Simulation summary

BEEF-vdW run on Ta3VC4 [Pm-3m] finished: vL (polycrystal) = 6.905 km/s, shear sound speed (polycrystalline) = 4.082 km/s, ΘD (elastic) = 609.3 K
rVV10 run on Mo2SSe2Te [Pm], (001) biaxial strain, ε = -1% finished: strain energy = 2.576 meV atom⁻¹, avg. in-plane stress (+ = tension) = -1.902 GPa
r²SCAN run on Al2Pd3Zn [P4/mmm], cell parameters taken from Mg2Pd3Zn finished: average DOS within approximately ±0.2 eV of the Fermi level = 0.408 states/eV per atom
GGA-PBEsol run on CsNa2ScCl6 [R3] finished: shear modulus (VRH average) = 6.39 GPa, Young's modulus E in the Hill approximation = 16.93 GPa, elastic tensor component C11 = 24.99 GPa, elastic tensor component C12 = 12.01 GPa, elastic tensor component C13 = 10.41 GPa